With PBEsol, we obtain for layered hexagonal (held flat) Al0.67Sc0.33N with Mg on 4.17% of the cation sites and O on 4.17% of the anion sites (stress-free, one quasi-random Al30Sc16Mg2N46O2 cell) (remark: not checked against measurements) a cell length a of 3.438 Å and a lattice constant c of 4.290 Å.
Calculations on layered hexagonal (held flat) AlN with Sc on 33.3% of the cation sites (stress-free, one quasi-random Al32Sc16N48 cell) with LDA yield a cell length a of 3.407 Å and a lattice constant c of 4.230 Å.